Simulation summary

Compound	Space group	Functional	Result
WInAl<sub>2</sub>	I4/mmm, No. 139	OFR2	density of states within about 0.2 eV of the Fermi level 0.752 states/eV per atom; mean Fermi velocity 2.593 10⁵ m/s
BaZn<sub>3</sub>In	I4mm, No. 107	HSE06	density of states within about 0.2 eV of the Fermi level 0.492 states/eV per atom